{"formula": "MgAg6Cl8", "sg": "Fm-3m", "xc": "PW91", "electron effective mass m* [m0]": 0.29}
{"formula": "SrCa2F6", "sg": "I4/mmm", "case": "under biaxial strain of -1% in the (001) plane", "xc": "DFT (LDA)", "electron effective mass m* [m0]": 0.58}
{"formula": "hexagonal gallium(III) phosphide", "case": "+1.6% (10-10) biaxial strain, out-of-plane dimension fixed", "expt.": "GaP (F-43m): electron mass 0.254 m_e (n-type, cyclotron mass, B along [100], pulsed-field cyclotron resonance)", "xc": "GLLB-SC", "electron effective mass m* [m0]": 0.19}
{"formula": "Y2ScAlO6", "sg": "P4/mmm", "case": "constrained to the La2ScAlO6 lattice", "xc": "DFT-PBE", "electron effective mass m* [m0]": 0.53}
{"formula": "magnesium hafnate", "sg": "R32", "xc": "DFT-PBEsol", "electron effective mass m* [m0]": 0.72}
{"formula": "Ba3O2Te", "sg": "I4/mmm", "xc": "DFT-PBEsol", "electron effective mass m* [m0]": 0.30}
{"formula": "Sn2SiGeO8", "sg": "Imm2", "xc": "DFT-PBEsol", "electron effective mass m* [m0]": 0.24}
{"formula": "ordered ZnS0.5Se0.5", "sg": "P3m1", "xc": "DFT (LDA)", "electron effective mass m* [m0]": 0.14}
{"formula": "La5YO9", "sg": "P3m1", "case": "[0001], [1-100] shear strain component = +2.25%", "xc": "DFT-PBE", "remark": "doubtful", "electron effective mass m* [m0]": 1.92}
{"formula": "alpha-quartz silicon dioxide", "sg": "P3_221", "case": "under biaxial strain of +1% in the (0001) plane", "expt.": "SiO2 (amorphous): electron mass 0.5 m_e (film, tunnelling effective mass, thermally grown thin oxide, Fowler-Nordheim tunnelling)", "xc": "DFT (r2SCAN)", "electron effective mass m* [m0]": 0.50}
{"formula": "AuI", "sg": "P42/ncm", "xc": "LDA (VWN)", "electron effective mass m* [m0]": 0.48}
{"formula": "CdZnSSe", "sg": "P3m1", "xc": "PBE+D3(BJ)", "electron effective mass m* [m0]": 0.11}
{"formula": "InNbO4", "sg": "P-4m2", "case": "at 2 GPa", "xc": "DFT-PBE", "electron effective mass m* [m0]": 0.68}
{"formula": "ScGe2SbSe5", "sg": "P3m1", "xc": "DFT (LDA)", "remark": "doubtful", "electron effective mass m* [m0]": 0.58}
{"formula": "Zn3CdSn2O8", "sg": "Pm", "case": "-1.2% uniaxial strain along [001]", "xc": "AM05", "electron effective mass m* [m0]": 0.16}
{"formula": "Ba2SrTi3O9", "sg": "Pm", "xc": "DFT (LDA)", "electron effective mass m* [m0]": 0.78}
{"formula": "Sn2CSiO8", "sg": "C2", "case": "+3% biaxial strain in the (100) plane, other dimensions held", "xc": "PBEsol+D3(BJ)", "electron effective mass m* [m0]": 0.75}
{"formula": "In4Ga4SSe7", "sg": "P3m1", "case": "under biaxial strain of -0.75% in the (0001) plane", "xc": "PBEsol+D3", "electron effective mass m* [m0]": 0.12}
{"formula": "cubic BaTiO3", "sg": "Pm-3m", "expt.": "BaTiO3 (P4mm): electron mass 6.5 m_e (n-type)", "xc": "DFT-PBEsol", "electron effective mass m* [m0]": 0.57}
{"formula": "Al4B4N7P", "sg": "Pmm2", "xc": "rev-vdW-DF2", "electron effective mass m* [m0]": 0.63}
{"formula": "AlB3N2P2", "sg": "R3m", "xc": "DFT-PBEsol", "electron effective mass m* [m0]": 0.40}
{"formula": "YGaAl4N6", "sg": "Cm", "case": "under biaxial strain of +3% in the (100) plane", "xc": "GLLB-SC", "electron effective mass m* [m0]": 0.28}
{"formula": "ordered SnS0.25Se1.75", "sg": "C2", "case": "constrained to the Ge4SSe7 lattice", "xc": "TPSS", "electron effective mass m* [m0]": 0.18}
{"formula": "zinc silicate", "sg": "I-42d", "case": "under biaxial strain of +1.5% in the (001) plane", "xc": "DFT-PBE", "electron effective mass m* [m0]": 0.33}